First-principles data

We ran r²SCAN+rVV10 on the etch step O3(g) → O (on 1 S) + O2 (near the surface, with no covalent bond to it) (O3 breaking its O-O bond) on monolayer WS2 (1.39 nm² cell) and found that its O···O separation in the transition state, a bond that is broken is 1.59 Å and its lower bound on ν‡, the imaginary frequency at the saddle point is 517 1/cm.